DFT results

Compound; Symmetry; Case; Functional; Shortest Cr–As bond length, q = +1 [Å]; off-centre displacement of the Cr atom at charge +1 [Å]; Shortest Cr–As bond length, q = 0 [Å]; off-centre displacement of the Cr atom at charge 0 [Å]; Shortest Cr–As bond length, q = -1 [Å]; off-centre displacement of the Cr atom at charge -1 [Å]
cubic Al4Sb3As; P-43m; Cr atom occupying an Al lattice site, alloy with ordered site occupancies; r2SCAN+rVV10; 2.46; 0.15; 2.49; 0.21; 2.51; 0.18